Computed values

crystal, symmetry, case, theory, remark, result
Y3Ge7 (yttrium germanide), "Cmmm, orthorhombic", (150) slab, DFT-r2SCAN, -, surface energy 0.68 J/m²
CuAlBr4, P-42c, -, r²SCAN+rVV10, -, net moment 0.00 μB per atom
Be4Te3S, P-4m2, -, DFT-HSE06, -, calculated least direct gap 2.46 eV
Zn2SiTe4, I-42m, (100) surface, DFT-r2SCAN, -, surface energy 0.30 J/m²
Sr3As4O12, "Im-3m, cubic", -, DFT-r2SCAN, -, volume 11.7 Å³ per atom
CrTiN2 (chromium titanium nitride), "R-3m, rhombohedral", -, "r²SCAN, with independent particles", -, film's extinction coefficient k at 193 nm 1.92; film's refractive index n at 193 nm 2.32; thickness for an optical density of 3 at 193 nm 54 nm
Cd3BeS4 (cadmium beryllium sulfide), "I-42m, tetragonal", -, TASK, -, calculated excess of the least direct gap over the band gap in TASK 0.00 eV
orthorhombic perovskite barium hafnium sulfide, -, temperature: 100, DFT-PBEsol, -, lattice thermal conductivity in its best direction at 100 K by the Boltzmann equation in PBEsol 5.24 W/(m K); mean lattice thermal conductivity with one isotope of each element at 100 K by the Boltzmann equation in PBEsol 4.97 W/(m K); share of the heat-carrying phonons' scattering that is by four-phonon collisions at 100 K by the Boltzmann equation in PBEsol 2.8 %; free path beyond which half of the heat is carried at 100 K by the Boltzmann equation in PBEsol 35.0 nm; lattice thermal conductivity along a at 100 K by the Boltzmann equation in PBEsol 5.17 W/(m K); lattice thermal conductivity along b at 100 K by the Boltzmann equation in PBEsol 5.24 W/(m K)
Na2ZnO2 (sodium zinc oxide), "P2_1/c, monoclinic", -, DFT-r2SCAN, -, density 3.69 g/cm³; energy above competing phases -4 meV/atom; cohesive energy 3.40 eV/atom
ZrTi3N3 (zirconium titanium nitride), "R3m, rhombohedral", -, DFT-r2SCAN, the magnetic order is undecided, largest atomic moment 0.23 μB; magnetisation 0.00 T; size of the spin polarisation at Fermi level 0.00 %; lead of parallel spins over the best other order -1 meV per magnetic atom
Gd3InO6 (gadolinium indium oxide), "Ia-3, cubic", "gap: HSE06, wavelength: 589, thickness: 500", "r²SCAN with independent particles and HSE06's gap, at 589 nm", -, "refractive index at 589 nm, if that lies below the direct gap 2.012; birefringence at 589 nm, if that lies below the direct gap 0.000"
La2WO6 (lanthanum tungsten oxide), "Pmn2_1, orthorhombic", (010) slab, DFT-r2SCAN, -, surface energy 0.65 J/m²
Cu-Al compound CuAl5, "P4/mmm, tetragonal", -, anisotropic Eliashberg theory in r²SCAN, -, "superconducting temperature by anisotropic Eliashberg theory in r2SCAN, with any correction for spin-orbit coupling 0.4 K"
ScHf2Sb, P42/mmc, -, DFT-PBEsol, -, net moment 0.00 μB per atom
Ga4GeSb2Te, "I-4, tetragonal", -, DFT-HSE06, -, energy of formation -0.25 eV per atom
Cu-Ag-Ga compound Cu6AgGa6, "Immm, orthorhombic", (010) slab, DFT-r2SCAN, -, surface energy 1.00 J/m²